First-principles data

Formula	Space group	System	Functional	Remark	Result	observed
Ca4Ag2ZnGa	R-3m	(11-20) surface, 10.3 Å film	WC	-	density of electronic states g(E) within roughly 0.2 eV on either side of the Fermi level 0.701 states/eV per atom	-
tetragonal TlAlPo2 (101)	I4/mcm, no. 140	film 8.1 angstroms in thickness	LDA	-	CBM depth below vacuum 3.73 eV	-
tetragonal Ca4Ir (001)	I41/amd, no. 141	film 6.1 angstroms in thickness	PBEsol	-	γ_surf 0.54 J m-2	-
Hg2Zn3Te5	Cm	-	LDA	doubtful: the gap is so narrow that the bands may be inverted	hole effective mass (harmonic mean over directions) 0.057 m_0	-
tetragonal Li3PO4	I-42m, no. 121	-	PBEsol	-	arithmetic mean of the Voigt and Reuss shear moduli 44.23 GPa; Hill-averaged Young's modulus 111.5 GPa; elastic stiffness c11 122.0 GPa; elastic stiffness c12 47.74 GPa; elastic stiffness c13 62.66 GPa; elastic stiffness c33 109.7 GPa	-
monoclinic Sn2Ge4Te5S	Pm, no. 6	-	r2SCAN	doubtful: the gap is so narrow that the bands may be inverted	CBM effective mass 0.18 m_0	-
triclinic SrCa2CuF8	P-1, no. 2	-	r2SCAN+D3(BJ)-ATM	-	computed largest spacing between adjacent energy levels near the Fermi level 3.306 eV; computed HOMO-LUMO energy gap ΔE_HL 2.145 eV	-
monoclinic V3SiGe5	C2, no. 5	-	r2SCAN	-	density of electronic states g(E) within roughly 0.4 eV on either side of the Fermi level 0.481 states/eV per atom; ΔH_mix relative to VSi2 (P6422) and VGe2 (P6422) 16.79 meV/atom	-
MgMoN2	P63/mmc	Fe substituting for Mo, 1 in 8	HSE06	doubtful: the moment doesn't fit the electron count, so bands are partly filled on this k-mesh	total magnetic moment per cell 2.125 μB; largest local magnetic moment (spin contribution) 3.513 μB	-
Cu2SiS3	-	(010) film, about 11 Å thick (on the ordered crystal's own axes), with Te for the outermost S	HSEsol	-	computed bandgap 0.00 eV	-
YZrP2	R-3m	(10-10) surface, 5.5 Å film	rMS-RPBEl	-	density of electronic states g(E) within roughly 0.2 eV on either side of the Fermi level 0.761 states/eV per atom	-
hexagonal Co3Si	P63/mmc, no. 194	rhenium replacing cobalt, site fraction 1/18	LDA	doubtful: it includes the strain energy of another functional's geometry	substitutional energy 0.85 eV	-
monoclinic CsRbSb2S4	C2, no. 5	neutral antimony-site vacancy (2-fold site), supercell of 32 atoms	TASK	-	total magnetic moment per cell 1 μB; largest local magnetic moment (spin contribution) 0.098 μB	-
monoclinic HfZrSSe3	Cm, no. 8	-	HISS	-	computed E_g^dir 1.549 eV	-
YLuSc2O6	R3	neutral Sc-on-Lu antisite, 40-atom cell	r2SCAN	-	average nearest-neighbor outward relaxation at the defect site -0.066 angstrom; greatest distance moved by any host atom 0.099 angstrom	-
rhombohedral MgCd2Zn2Se5	R3m, no. 160	neutral selenium self-interstitial, supercell of 40 atoms	DD-RSH-CAM	-	computed largest spacing between adjacent energy levels near the Fermi level 2.507 eV; computed HOMO-LUMO energy gap ΔE_HL 2.507 eV	-
tetragonal Mg2Zn3Se5 (100)	I-4m2, no. 119	film 8.1 angstroms in thickness	PBEsol	-	CBM depth below vacuum 3.80 eV	-
trigonal Sr6ZnBi2	P31m, no. 157	neutral strontium-site vacancy (11-fold site), 27-atom cell, chemical potentials of the pure elements	r2SCAN	-	E_form 0.52 eV	-
monoclinic RbO2F2 (100)	C2/m, no. 12	film 6.7 angstroms in thickness	r2SCAN	doubtful: it includes the strain energy of another functional's geometry	γ_surf 0.03 J m-2	-
tetragonal Ga2Se2Te	I41md, no. 109	arsenic replacing tellurium, site fraction 1/6	r2SCAN	-	substitutional energy 1.30 eV	-
rhombohedral Co3PtPd (11-20)	R3m, no. 160	film 6.6 angstroms in thickness	LDA	-	work function Φ 4.76 eV	-
rhombohedral CdS	R3m, no. 160	-	LDA	doubtful: it includes the strain energy of another functional's geometry	formation energy per atom -0.66 eV per atom	CdS (P63mc): formation enthalpy -144 kJ/mol (298 K)
GaAlBAs3	Cm	Sn substituting for As (site 1 of 3), 1 in 18	r2SCAN	doubtful	total magnetic moment per cell 0.333 μB; largest local magnetic moment (spin contribution) 0.030 μB	-
orthorhombic W2Pt2AgAu	Imma, no. 74	-	SCAN+rVV10	doubtful: it includes the strain energy of another functional's geometry	ΔH_mix relative to WPtAg (P4/nmm) and WPtAu (P4/nmm) -18.07 meV/atom	-
hexagonal YRh2Sn (10-10)	P63/mmc, no. 194	film 11.5 angstroms in thickness	HSE06	-	work function Φ 3.81 eV	-
monoclinic GaAl2As3	Pm, no. 6	neutral aluminum-on-arsenic antisite (site 6 of 6), supercell of 24 atoms	HSE06	doubtful: the moment doesn't fit the electron count, so bands are partly filled on this k-mesh	computed largest spacing between adjacent energy levels near the Fermi level 0.472 eV; computed HOMO-LUMO energy gap ΔE_HL 0.000 eV; total magnetic moment per cell 0.500 μB; largest local magnetic moment (spin contribution) 0.060 μB	-
tetragonal Sr2PoS	P4/mmm, no. 123	-	PBEsol	-	mean electronic dielectric constant ε_∞ 6.027; n_∞ (orientational average) 2.455; optical anisotropy Δn (n_e − n_o) -0.053	-
Nb3Si2	P4/mbm	Li substituting for Si, 6.25% Li	r2SCAN	-	density of electronic states g(E) within roughly 0.4 eV on either side of the Fermi level 0.495 states/eV per atom	-
trigonal Y3Sb2Se (11-20)	P-3m1, no. 164	film 4.2 angstroms in thickness	PBEsol	-	work function Φ 3.43 eV	-
orthorhombic CoAl2TeO8	Cmmm, no. 65	-	sX-LDA	-	computed HOMO-LUMO energy gap ΔE_HL 0.133 eV; largest local magnetic moment (spin contribution) 2.051 μB	-
CuCrGeS4	C2/m	neutral Ge vacancy, 28-atom cell, from the pure elements	LDA	doubtful: it includes the strain energy of another functional's geometry	E_form 3.18 eV	-
monoclinic TaWMo2N4	C2, no. 5	neutral nitrogen-site vacancy (next to 3 Mo, 1 Ta and 2 W), 24-atom cell, chemical potentials of the pure elements	optB88-vdW	doubtful: it includes the strain energy of another functional's geometry	E_form 1.29 eV	-